Task: estimate the LDA result for BaSr2MgTe4 (Imma) (remark: doubtful: it includes the strain energy of another functional's geometry).
Answer: energy difference ΔE with respect to the P2/m arrangement having 46% dissimilar-atom pairs 0.04 meV/atom